With r2SCAN, we obtain for a Fe atom occupying a Mn lattice site (Fe_Mn) in trigonal CaMn2Bi2 (P-3m1, no. 164) (1 out of 12) a lattice parameter a of 4.604 Å, a unit-cell parameter c of 7.629 Å, an average nearest-neighbor distance at the 7-coordinate dopant site of 2.945 Å and a relative change in volume per atom of -0.634 %.
Calculations on the (10-10) surface of AgGa3Al (P63mc) (10.2 Å film) with HSE06 (remark: doubtful: it includes the strain energy of another functional's geometry) yield an E_surf of 0.7 J m⁻².
Calculations on Ti3Ga (Pmmn) with HISS yield a calculated band-gap energy of 0.0 eV.
Calculations on a Cr atom occupying a Mn lattice site (Cr_Mn) in hexagonal HfMnPd6 (P63/mmc, no. 194) (25% Cr substitution) with PBEsol yield a lattice parameter a of 5.539 Å, a unit-cell parameter c of 8.991 Å, an average nearest-neighbor distance at the 12-coordinate dopant site of 2.759 Å and a relative change in volume per atom of -0.109 %.
With PBEsol, we obtain for the (100) surface of ZrTiGeSi3 (C2) (6.5 Å film) an E_surf of 1.8 J m⁻².
Calculations on orthorhombic NbMo5PtAg (Pmm2, no. 25) with r2SCAN yield a D(E) averaged from about 0.4 eV below to about 0.4 eV above EF of 0.964 states/eV per atom.
Calculations on monoclinic ZnN4H8Cl2 (C2/m, no. 12) with RS-DDH yield a calculated maximum bandgap in the neighbourhood of the Fermi energy of 7.843 eV and a calculated electronic gap between occupied and empty levels of 7.843 eV.
With HSE06, we obtain for a (1 1 0)-oriented surface of tetragonal RuCoCu2 (P4/mmm, no. 123) (d_slab = 7.1 Å) (remark: doubtful: it includes the strain energy of another functional's geometry) an E_surf of 1.6 J m⁻².
Calculations on trigonal TaPt4Se7Te3 (P3m1, no. 156) with r2SCAN+D3(BJ) yield a D(E) averaged from about 0.4 eV below to about 0.4 eV above EF of 0.325 states/eV per atom.
Calculations on orthorhombic Ta5MoSi8 (Amm2, no. 38) with LDA yield a D(E) averaged from about 0.4 eV below to about 0.4 eV above EF of 0.437 states/eV per atom.
With vdW-DF-cx, we obtain for monoclinic Sr3Zn6Al3SiGe2 (C2, no. 5) (remark: doubtful: it includes the strain energy of another functional's geometry) an enthalpy of mixing ΔH_mix from the Imm2 end members SrZn2AlSi and SrZn2AlGe of 0.626 meV/atom.
With r2SCAN, we obtain for rhombohedral KIrS2 (R-3m, no. 166) a formation energy of -0.9 eV/atom.
Calculations on a Sb atom occupying a Se lattice site (Sb_Se) in rhombohedral MgZnSeTe (R3m, no. 160) (1 out of 7) with r2SCAN yield a lattice parameter a of 4.323 Å, a unit-cell parameter c of 20.87 Å, an average nearest-neighbor distance at the 4-coordinate dopant site of 2.750 Å and a relative change in volume per atom of 1.857 %.
Calculations on Be substituting for Pd (next to 2 Pd and 8 Ti) in Ti3Pd5 (P4/mmm) (10% Be) with OFR2 yield a D(E) averaged from about 0.4 eV below to about 0.4 eV above EF of 0.673 states/eV per atom.
With HISS+SOC, we obtain for a (1 0 0)-oriented surface of orthorhombic Al2BAs3 (Imm2, no. 44) (d_slab = 11.2 Å) an E_vac − E_VBM of 5.9 eV.
With HISS, we obtain for a (11-20)-oriented surface of trigonal CsScCdBr6 (P312, no. 149) (d_slab = 14.0 Å) an E_vac − E_CBM of 3.4 eV.
Calculations on a neutral Se-on-S antisite in Ba2Cu2SSe2 (C2/m) (28-atom cell) with CAM-B3LYP yield a calculated maximum bandgap in the neighbourhood of the Fermi energy of 4.723 eV and a calculated electronic gap between occupied and empty levels of 4.723 eV.
With PBEsol, we obtain for a (0 1 0)-oriented surface of monoclinic MgSbSe2I (C2/m, no. 12) (d_slab = 4.0 Å) an E_surf of 0.2 J m⁻².
Calculations on trigonal BaYPd2Ga2 (P-3m1, no. 164) with PBEsol yield a D(E) averaged from about 0.2 eV below to about 0.2 eV above EF of 0.710 states/eV per atom.
With r2SCAN, we obtain for a Cd atom occupying a Bi lattice site (Cd_Bi) (site 2 of 2) in rhombohedral ScBi2InO6 (R3, no. 146) (1 out of 8) a lattice parameter a of 5.756 Å, a unit-cell parameter c of 14.47 Å, an average nearest-neighbor distance at the 6-coordinate dopant site of 2.405 Å and a relative change in volume per atom of -2.134 %.
With MS1, we obtain for the (010) surface of TlHfS2Cl (P21/m) (12.8 Å film) an E_vac − E_CBM of 4.2 eV.
Calculations on a neutral Ga vacancy (V_Ga) (site 2 of 3) in monoclinic In4Ga3P7 (Cm, no. 8) (42-atom supercell, referenced to the pure elements) with PBEsol yield a defect formation energy of 4.2 eV.
With MS1, we obtain for a neutral Si-on-Mg antisite defect (Si_Mg) in tetragonal Mg2LaSi2 (P4/mmm, no. 123) (40 atoms per supercell) a D(E) averaged from about 0.4 eV below to about 0.4 eV above EF of 0.340 states/eV per atom.
Calculations on a neutral Sr vacancy (site 3 of 3) in Sr4Bi2O (P21/m) (28-atom cell) with vdW-DF-C09 yield a calculated maximum bandgap in the neighbourhood of the Fermi energy of 0.295 eV and a calculated electronic gap between occupied and empty levels of 0.295 eV.